DFT-LDA predicts that Cd6S2Se3Te (Pm) (remark: doubtful: it includes the strain energy of another functional's geometry) has an E_form of -0.52 eV/atom.